Computed values

Formula & Space group & Functional & DOS(E$_F$) [per eV per atom] \\
\hline
monoclinic Ir$_3$Zn & C2/m, #12 & r2SCAN & 0.69 \\
rhombohedral Sc$_4$Au$_2$ZnGa & R$\bar{3}$m, #166 & r2SCAN & 0.63 \\
RhPtZnGa & F-43m & r2SCAN & 0.61 \\
Zr3NbIn2 & Cmmm & r2SCAN & 0.61 \\
LaCu4Ga6 & P-6m2 & r2SCAN & 0.33 \\
monoclinic La$_4$Co$_2$Ag$_5$ & P2/m, #10 & r2SCAN & 0.71 \\
orthorhombic SrAg$_2$AlSe$_4$ & I222, #23 & r²SCAN+rVV10 & 0.34 \\
Mg5Rh2Pt & Pbam & r2SCAN & 0.43 \\
orthorhombic Ti$_6$MoNi$_5$ & Immm, #71 & r2SCAN & 1.11 \\
orthorhombic SrMgZn$_2$In & Imm2, #44 & r2SCAN & 0.47 \\
monoclinic Ag$_2$Zn$_7$Ga$_2$ & C2/m, #12 & r2SCAN & 0.24 \\
orthorhombic V$_2$CrRh$_5$ & Pbam, #55 & r2SCAN & 0.53 \\
CsRb2Te2 & Cmcm & r²SCAN+rVV10 & 0.071 \\
cubic Sr$_6$Al$_7$O$_{16}$ & I$\bar{4}$3d, #220 & r2SCAN & 0.081 \\
tetragonal LiSr$_2$Pt$_4$Ge$_3$ & P$\bar{4}$m2, #115 & r2SCAN & 0.47 \\
orthorhombic Y$_2$MnSi & Amm2, #38 & r2SCAN & 0.73 \\
orthorhombic Sc$_2$Hf$_2$Al & Cmcm, #63 & r2SCAN & 0.80 \\
rhombohedral Mg$_2$Ti$_2$Pt$_3$ & R3m, #160 & r2SCAN & 0.029 \\
orthorhombic Sr$_2$CuIn & Amm2, #38 & r2SCAN & 0.78 \\
Y4PtSe3 & Cmmm & r2SCAN & 0.51 \\
tetragonal Sc$_2$Ti$_2$CBi$_2$ & I4/mmm, #139 & r2SCAN & 0.56 \\
monoclinic RhSe$_4$ & P2$_1$/c, #14 & r²SCAN+rVV10 & 0.49 \\
Ti4Mn2In5 & P2/m & r2SCAN & 0.53 \\
orthorhombic Cu$_3$Au$_8$Zn$_2$ & Cmmm, #65 & r2SCAN & 0.25 \\